Simulation summary

crystal & theory & remark & mean CN(O) \\
\hline
a-InAlZnO_x (In:Al:Zn = 1:1:1) & r2SCAN & a learned potential made the glass; not checked against measurements & 3.42 \\
amorphous In-Ga-Zn oxide (In:Ga:Zn = 3:1:2) & r2SCAN & a learned potential made the glass & 3.65 \\
amorphous In-Ga-Zn oxide (In:Ga:Zn = 10:1:1) & r2SCAN & a learned potential made the glass & 3.65 \\